Simulation summary

| formula | system | theory | remark | result |
|---|---|---|---|---|
| clean Rh(111) surface | band of the skeletal bend at C bonded to Co, O and three Rh (mixed with the antisymmetric Co-C stretch of CH bonded to two C and Co; antisymmetric Rh-C stretch of C bonded to Co, O and three Rh; one mode per cell) at the reacting site after the step CoCp(CO)2 → Co(C5H5)(CO)* + CO*, slab model with a cell area of 1.0 nm² | DFT (PBEsol) | not checked against measurements; the product may have lower forms | IR intensity per cell with the field normal to the surface 0.0 km/mol |
| orthorhombic (Pca2_1) HfO2(111) ferroelectric capacitor with Re(0001) electrodes at zero bias | 6-cation-layer monodomain film, sharp interfaces, hcp Re electrodes strained to the film lattice, P referenced to cubic fluorite | RPBE on r2SCAN+rVV10 geometries | not checked against measurements | out-of-plane electric field in the film (negative when opposite to the polarization) 1.3 MV/cm |
| cubic GaP | titanium-on-gallium substitution (Ti_Ga), M_tot = 0 μ_B at q = +1, M_tot = 1 μ_B at q = 0 | HISS | such values missed their lab check | vertical emission energy for radiative capture of an electron by the defect in charge state +1 1.94 eV; Franck-Condon photoionization energy for electron release from charge 0 2.33 eV; vertical transition energy for radiative hole capture, initial charge state 0 0.22 eV; vertical photoionization energy for hole emission from charge state +1 0.60 eV |
| initially bare W(110), after adsorbing 3.5 Br per nm² | 0.85 nm² cell | r2SCAN+rVV10 | this method missed its lab check on level shifts | work function (WF) 4.32 eV; ΔWF vs. unmodified surface -0.61 eV |